Computed values

Ga2TeSe (C2/m, monoclinic) | PET-OMAD-S+D3(BJ) (machine-learned potential) | bulk modulus 36 GPa
zinc-blende GeC (F-43m) | LDA | bulk modulus 196 GPa
MnCo3 (I4/mmm) | GGA-PBEsol (remark: doubtful) | bulk modulus 207 GPa
SnCs2Br4I2 (I4/mmm, tetragonal) | GGA-PBEsol | bulk modulus 11 GPa
vacancy-ordered double perovskite rubidium hexabromotitanate(IV) | GGA-PBEsol | bulk modulus 14 GPa
Hf4SeSTe6 (P3m1, trigonal) | rev-vdW-DF2 | bulk modulus 26 GPa
Al2Sc3Lu3N (Fmm2, orthorhombic) | r²SCAN | bulk modulus 78 GPa
Sr2Ca2SbBiO (I4mm, tetragonal) | GGA-PBEsol | bulk modulus 47 GPa
Ru2FeCrTa2 (C2/m, monoclinic) | SevenNet-l3i5 (machine-learned potential) | bulk modulus 202 GPa
Ag2TiHf (Cmm2, orthorhombic) | PET-OMat-S (machine-learned potential) | bulk modulus 110 GPa
wolframite-type magnesium molybdate | SevenNet-0 (machine-learned potential) | bulk modulus 120 GPa
InSb3STe5 (Cm, monoclinic) | PET-OMAD-S+D3(BJ) (machine-learned potential) | bulk modulus 49 GPa
AlPt2Cr (P4/mmm, tetragonal) | HSE06 | bulk modulus 192 GPa
Zr5TiN (Cm) | PET-OMat-S (machine-learned potential) | bulk modulus 102 GPa
SnRh2Y3 (P4/mmm, tetragonal) | GGA-PBEsol | bulk modulus 91 GPa
Cu8SiGe (P4/m, tetragonal) | HSE06 | bulk modulus 131 GPa